First-principles data

- Ca₂Pt₄P₃(101) slab (I4̄m2, #119), terminated by a half-occupied layer of Ca, with Pt beneath: DFT (r2SCAN) work function 3.6 eV
- YbGa₂Al₂(101) slab (I4/mmm, #139), terminated by a half-occupied layer of Yb, with Al beneath: DFT (r2SCAN) work function 3.3 eV
- NiAs-type lanthanum monoiodide(101̄1) slab, La-terminated, with I beneath: r²SCAN+rVV10 work function 2.8 eV
- ZnCrN₂(010) slab (Pna2₁, #33), ZnCrN₂-terminated, with ZnCrN₂ and N beneath: DFT (r2SCAN) work function 4.2 eV
- Hf₈C₅N₃(011̄2) slab (R3̄m, #166), Hf₄C₃N-terminated, with Hf₄C₂N₂ beneath: DFT (r2SCAN) work function 3.1 eV
- Mg4Pt3Au (P4/mmm), (101) surface, ending in Mg over Pt and Mg: DFT (r2SCAN) work function 3.5 eV
- orthorhombic CuS (Cmcm), (010) surface, ending in Cu over S, 2 Cu and 4 S: DFT (r2SCAN) work function 5.1 eV
- CeRu₂B₂(001) slab (Fddd, #70), Ru-terminated, with CeB₂ beneath: DFT (r2SCAN) work function 3.3 eV
- La₃TiBi₅(0001) slab (P6₃/mcm, #193), terminated by a half-occupied layer of TiBi₂, with La₃Bi₃ beneath: r²SCAN+rVV10 work function 3.8 eV
- La2Ni2GeSi (P-6m2), (0001) surface, ending in NiGe over La: DFT (r2SCAN) work function 5.0 eV
- GdCu₄In(111) slab (F4̄3m, #216), terminated by 3 Cu, with Gd beneath: DFT (r2SCAN) work function 4.9 eV
- Ir₅Sn₇(211) slab (I4mm, #107), terminated by a half-occupied layer of Sn, with IrSn₂ beneath: DFT (r2SCAN) work function 4.5 eV
- Pu2C3-type dilanthanum tricarbide(110) slab, terminated by 2 C, with C beneath: DFT (r2SCAN) work function 3.2 eV
- SrRuO₃ (monostrontium ruthenate) (R3̄c, #167), (101̄1) surface, terminated by a half-occupied layer of SrO, with O beneath: DFT (r2SCAN) work function 3.9 eV; vs experimental value: SrRuO3 (perovskite, Pnma): work function = 5.2 eV
- Y₃Ru₄Ge₁₃(210) slab (Pm3̄n, #223), terminated by 2 Ge (out of 3 Ge), with Ge beneath: DFT (r2SCAN) work function 4.2 eV
- TbCu₄Ag(100) slab (F4̄3m, #216), terminated by a half-occupied layer of Cu, with Ag beneath: DFT (r2SCAN) work function 4.2 eV
- Nb₃Si₂(110) slab (P4/mbm, #127), terminated by a half-occupied layer of Si, with Nb beneath: DFT (r2SCAN) work function 4.4 eV
- Ag₃TiSe₄(110) slab (P4̄3m, #215), Se-terminated, with AgTiSe₂ beneath: r²SCAN+rVV10 work function 6.3 eV
- Ni₅Sb₂(101) slab (C2/m, #12), Ni₅Sb₂-terminated, with Ni₅Sb₂ beneath: DFT (r2SCAN) work function 4.7 eV
- FeCo₂B(010) slab (Pnma, #62), FeB-terminated, with Co beneath: DFT (r2SCAN) work function 4.3 eV
- CuMg₃O₄(210) slab (Pm3̄m, #221), terminated by a half-occupied layer of Mg₂O₂, with CuMgO₂ beneath: DFT (r2SCAN) work function 3.5 eV
- AgZnAl₂(0001) slab (R3̄m, #166), Al-terminated, with Zn beneath: DFT (r2SCAN) work function 4.1 eV
- NaTl-type LiZn(100) slab (Fd3̄m, #227), LiZn-terminated, with LiZn beneath: DFT (r2SCAN) work function 3.3 eV
- YZr₃N₄(110) slab (Cmmm, #65), terminated by a half-occupied layer of YZr, with 2 N beneath: DFT (r2SCAN) work function 3.7 eV